Computed values

luzonite-type Ga3AlAs4, Cr_Al, atomically ordered alloy by r²SCAN -> nearest-neighbour Cr–As distance, charge state +1 2.42 Å, Cr off-site displacement, q = +1 0.01 Å, nearest-neighbour Cr–As distance, charge state 0 2.44 Å, Cr off-site displacement, q = 0 0.11 Å, nearest-neighbour Cr–As distance, charge state -1 2.47 Å, Cr off-site displacement, q = -1 0.00 Å